DFT results

When Zr6C2O (#136) is calculated with DFT-LDA (remark: doubtful: it includes the strain energy of another functional's geometry), the formation energy per atom is -1.14 eV per atom.
When MgZn2Te3 (#8) is calculated with MACE-MPA-0 (machine-learned potential), the formation energy per atom is -0.62 eV per atom.
We ran optB88-vdW on HfSSe (#186) (remark: doubtful: it includes the strain energy of another functional's geometry) and found that its formation energy per atom is -1.45 eV per atom.
When Mo3CrN4 (#166) is calculated with SevenNet-l3i5 (machine-learned potential), the formation energy per atom is -0.19 eV per atom.
When GeTe5 (#63) is calculated with DFT (PBEsol) (remark: doubtful: it includes the strain energy of another functional's geometry), the formation energy per atom is 0.17 eV per atom.
We ran MACE-MPA-0 (machine-learned potential) on HgMn3S2Te2 (#160) and found that its formation energy per atom is -0.30 eV per atom.
We ran HSE06+D3(BJ) on Ta2Sn3Se10 (#164) (remark: doubtful: it includes the strain energy of another functional's geometry) and found that its formation energy per atom is -0.56 eV per atom.
When Ru4Pd5 (I4/mmm) is calculated with r2SCAN meta-GGA, the formation energy per atom is 0.15 eV per atom.
When NiCu5Sn2 (#25) is calculated with mBEEF (remark: doubtful: it includes the strain energy of another functional's geometry), the formation energy per atom is -0.06 eV per atom.
When In3Bi3Te5Se (#8) is calculated with DFT (PBEsol), the formation energy per atom is -0.21 eV per atom.
When MnCoFe6Pt2Ni6 (#8) is calculated with SOGGA11 (remark: doubtful: it includes the strain energy of another functional's geometry), the formation energy per atom is 0.00 eV per atom.
We ran HSE06 hybrid DFT on AgZnAs (P63mc) (remark: doubtful: it includes the strain energy of another functional's geometry) and found that its formation energy per atom is -0.05 eV per atom.
When TiMoCN (#160) is calculated with LAK (remark: doubtful: it includes the strain energy of another functional's geometry), the formation energy per atom is -0.77 eV per atom.
We ran PET-OMat-S (machine-learned potential) on VMo4S4Se6 (#156) (remark: doubtful: it includes the strain energy of another functional's geometry) and found that its formation energy per atom is -0.55 eV per atom.
We ran MACE-MPA-0 (machine-learned potential) on IrAsO4 (C2/c) and found that its formation energy per atom is -1.04 eV per atom.
We ran r2SCAN meta-GGA on ordered InSb0.5As0.5 (#187) and found that its formation energy per atom is -0.05 eV per atom.
We ran DFT (PBEsol) on Nb2MoAl (#221) and found that its formation energy per atom is -0.13 eV per atom.
When Pt2NiCo3 (#12) is calculated with DFT (PBEsol), the formation energy per atom is -0.02 eV per atom.
When MoCo3Si5 (#119) is calculated with SCAN+rVV10, the formation energy per atom is -0.38 eV per atom.
We ran HSE06 hybrid DFT on Ta2Ni2Au (#127) (remark: doubtful: it includes the strain energy of another functional's geometry) and found that its formation energy per atom is -0.17 eV per atom.
When In2Ga2Te3S (Cmmm) is calculated with DFT-LDA (remark: doubtful: it includes the strain energy of another functional's geometry), the formation energy per atom is -0.33 eV per atom.
We ran r2SCAN meta-GGA on Sr2CaZr3O9 (#6) and found that its formation energy per atom is -3.59 eV per atom.
We ran r2SCAN meta-GGA on ordered Zn0.5Cd0.5H2F4 (#22) and found that its formation energy per atom is -2.01 eV per atom.
We ran r2SCAN meta-GGA on Zr4CrFe3 (#123) (remark: doubtful: the cell isn't fully relaxed) and found that its formation energy per atom is 0.01 eV per atom.